DFT results

| crystal | symmetry | system | theory | result |
|---|---|---|---|---|
| SrCa5O6 | No. 12 | ε_biax = -0.5% in the (001) plane | DFT-PBEsol | calculated bandgap energy 3.45 eV |
| Ga6P2AsSb3 | No. 156 | uniaxial ε_[0001] = +3.6%, ε_⊥ = 0 | r2SCAN+SOC | energy relative to the unstrained structure 12.72 meV/atom; longitudinal stress in uniaxial tension (+) or compression (−) 4.416 GPa |
| Hf2TiN2 | R-3m | +1.12% shear strain between [0001] and [1-100] | BEEF-vdW | energy relative to the unstrained structure 0.632 meV/atom; shear stress τ 1.316 GPa |
| AlPdAu6 | No. 139 | - | WC | electronic DOS in a window of about ±0.2 eV centered on the Fermi energy 0.294 states/eV per atom |